Calculated properties

r2SCAN predicts that the (121) surface of Nb3N (Pnma) has a surface energy of 2.64 J/m².
r2SCAN+rVV10 gives the (001) facet of lisiguangite (BiCuPtS3) a surface energy of 0.53 J/m².